Calculated properties

DFT (PBEsol) predicts that the (11-20) facet of WC-type vanadium nitride (8.1 Å film) has a surface energy σ of 3.67 J/m2.

PBE+D3(BJ) gives mercury aluminum indium telluride (Hg2AlIn3Te8) (C2) (remark: doubtful: it includes the strain energy of another functional's geometry) an energy relative to the composition-weighted average of HgAl2Te4 and HgIn2Te4 in their I-4 forms of 3.453 meV atom⁻¹.

DFT (PBEsol) gives the (0 1 0) facet of NiCu5 intermetallic (Cmmm) (5.3 Å film) a surface energy σ of 1.82 J/m2.

HSE06@PBE gives the (001) surface of AgReO4 (I41/a) (11.3 Å film) a calculated energy gap of 3.72 eV.

DFT (PBEsol) gives the (1 1 0) facet of nantokite (copper(I) chloride) (7.5 Å film) a surface energy σ of 0.04 J/m2.

PW91 gives silver antimonide (Ag3Sb) (Pmmn) a density of states within about 0.2 eV of the Fermi energy of 0.223 states/eV per atom.

r2SCAN+D3(BJ) predicts that a neutral S-on-W antisite in 2H-WS2 (P63/mmc) (24-atom cell, W-rich) has an energy of formation of 7.61 eV.

DFT-LDA predicts that the (1 1 0) facet of lithium arsenide (Fm-3m) (10.8 Å film) has a calculated smallest direct gap of 0.964 eV.

r2SCAN meta-GGA predicts that the (1 1 1) facet of barium (Fm-3m) (3.6 Å film) (remark: doubtful) has an E_vac − EF of 2.10 eV. Measurements on Ba (Im-3m) find a work function of 2.49 eV (polycrystal, averaged literature data).

DFT (PBE) gives zirconium tantalum nitride (ZrTaN2) (P-6m2) a density of states within about 0.4 eV of the Fermi energy of 0.368 states/eV per atom, a polycrystalline shear modulus in the Voigt-Reuss-Hill approximation of 163.7 GPa, a Young's modulus (Voigt–Reuss–Hill average) of 412.4 GPa, an elastic stiffness constant C11 of 534.9 GPa, an elastic stiffness constant C12 of 172.0 GPa and an elastic stiffness constant C13 of 150.0 GPa.

rigid-ion Morse (force field) gives GeSi2O6 (C222) a volume per atom of 14.9 Å3/atom.

PBEsol+D3(BJ) predicts that gallium phosphide (P3m1) (under +0.75% of biaxial strain in the (0001) plane) has a calculated widest band gap in the vicinity of the Fermi level of 1.109 eV and a calculated energy of the lowest unoccupied state relative to the highest occupied state of 1.109 eV. Experiment gives unstrained GaP (phase not stated) a band gap of 2.25 eV (298 K, from conductivity slope or optical absorption edge, not stated which).

DFT (PBEsol) predicts that the (11-20) surface of PtCu2 (P-3m1) (6.7 Å film) (remark: doubtful: it includes the strain energy of another functional's geometry) has a surface energy σ of 2.10 J/m2.

r2SCAN meta-GGA predicts that Sr2Ca2AsPBr2 (I4/mmm) (remark: doubtful: it includes the strain energy of another functional's geometry) has an energy relative to the composition-weighted average of SrCaAsBr and SrCaPBr in their P4/mmm forms of -0.218 meV atom⁻¹.

DFT (PBE) predicts that the (1 0 0) facet of Nb2Mo3 intermetallic (C2/m) (19.6 Å film) has a surface energy σ of 2.86 J/m2.

PET-OMat-S+D3(BJ) (machine-learned potential) predicts that the (11-20) facet of CdSnPSb (R3m) (4.4 Å film) has a surface energy σ of 0.55 J/m2.